Simulation summary

When a Ga atom (neighbours O at 1.93, 1.97, 1.98 and 2.00 Å; H at 1.62 Å; nearest metal Ga at 2.99 Å; 1.62 Å from the defect) at an O vacancy with one H 3.2 Å away (charge -1; as H on metal; the missing O was bonded to 3 Ga; the metals nearest to the vacant site are Ga at 1.6 Å, In at 1.8 Å, Ga at 2.1 Å, Ga at 3.1 Å and Ga at 3.4 Å) in amorphous indium gallium oxide with an atomic In:Ga ratio of 1:5 is calculated with HSE06 ΔSCF on r²SCAN geometries (remark: not checked against measurements; a learned potential made the glass; metals trap two of the electrons, and in HSE06 such forms are almost never as stable as charge +1; without the cell's charged background, about 0.2 eV higher per unit of positive charge), the EB(Ga 2p) − ⟨EB(Ga 2p, defect-free film)⟩ is 0.13 eV.

When a Ga atom (bonded to 3 N at 1.85 to 1.88 Å; 2.3 Å from the defect's centre; 1.0 Å into the GaN from the interface) at a Ga dangling bond (backed by three N) with added H (charge +2; 0.3 Å into the amorphous SiO2 from the interface) in a stack of SiO2 on (1-100) GaN is calculated with PBEsol ΔSCF on HSE06 geometries (remark: atoms' shifts narrowly missed their lab check; one small model of the interface; the passivant doesn't stay bonded at the defect; a bond of the stack has broken; the defect has rebonded away from its first site; a final state kept from drawing electrons into an empty level), the Ga 2p BE shift (reference: mean line position inside defect-free GaN) is 1.97 eV, the Ga 2p ΔBE (initial-state part, ref. mean BE inside GaN without the defect) is 1.99 eV and the screening part of ΔBE(Ga 2p) vs. avg. BE inside defect-free GaN is -0.02 eV.

When a Ga atom (with a share of the trapped electrons; neighbours O at 1.84, 1.91 and 1.95 Å; nearest metal Ga at 2.52 Å; 1.59 Å from the defect) at an O vacancy (charge 0; the missing O was bonded to 2 Ga and 1 Zn; nearest metals Ga at 1.5 Å, Ga at 1.6 Å, Zn at 2.4 Å, Zn at 3.1 Å and Ga at 3.2 Å) in amorphous gallium zinc oxide with an atomic Ga:Zn ratio of 2:1 is calculated with HSE06 ΔSCF on r²SCAN geometries (remark: not checked against measurements; a learned potential made the glass), the EB(Ga 2p) − ⟨EB(Ga 2p, defect-free film)⟩ is -0.55 eV.

We ran LAK ΔSCF on r²SCAN geometries on a Ga atom (with a share of the trapped electrons; neighbours O at 1.83, 1.87 and 1.92 Å; nearest metal Zn at 2.48 Å; 1.68 Å from the defect) at an O vacancy (charge 0; the missing O was bonded to 1 Ga and 2 Zn; nearest metals Zn at 1.4 Å, Ga at 1.7 Å, Zn at 1.9 Å, Ga at 3.1 Å and Ga at 3.4 Å) in amorphous gallium zinc oxide with an atomic Ga:Zn ratio of 1:1 (remark: not checked against measurements; a learned potential made the glass) and found that its EB(Ga 2p) − ⟨EB(Ga 2p, defect-free film)⟩ is -0.44 eV.

We ran HSE06 ΔSCF on r²SCAN geometries on a Ga atom (with a share of the trapped electrons; neighbours O at 1.91, 1.91 and 1.92 Å; nearest metal Zn at 2.48 Å; 1.78 Å from the defect) at an O vacancy holding one H (charge -1; as H on metal; the missing O was bonded to 2 Ga and 2 Zn; nearest metals Zn at 1.6 Å, Ga at 1.8 Å, Ga at 2.1 Å, Zn at 2.2 Å and Ga at 3.2 Å) in amorphous gallium zinc oxide with an atomic Ga:Zn ratio of 5:1 (remark: not checked against measurements; a learned potential made the glass; metals trap two of the electrons; without the cell's charged background, about 0.2 eV higher per unit of positive charge) and found that its EB(Ga 2p) − ⟨EB(Ga 2p, defect-free film)⟩ is -1.00 eV.

We ran LAK ΔSCF on r²SCAN geometries on a Ga atom (neighbours O at 1.81, 1.86, 1.92 and 1.97 Å; nearest metal Ga at 2.85 Å; 3.72 Å from the defect) at an O vacancy (charge +2; the missing O was bonded to 2 In and 1 Ga; nearest metals Ga at 2.0 Å, In at 2.3 Å, In at 2.5 Å, Ga at 2.7 Å and In at 3.0 Å) in amorphous indium gallium oxide with an atomic In:Ga ratio of 2:1 (remark: not checked against measurements; a learned potential made the glass; without the cell's charged background, about 0.2 eV higher per unit of positive charge) and found that its EB(Ga 2p) − ⟨EB(Ga 2p, defect-free film)⟩ is 0.41 eV.

We ran LAK ΔSCF on r²SCAN geometries on a Ga atom (neighbours O at 1.81, 1.81, 1.83 and 1.85 Å; nearest metal Ga at 2.83 Å) in amorphous 1:4:1 indium-gallium-zinc oxide (defect-free, quenched sample 8) (remark: not checked against measurements; a learned potential made the glass) and found that its EB(Ga 2p) − ⟨EB(Ga 2p, defect-free film)⟩ is 0.04 eV.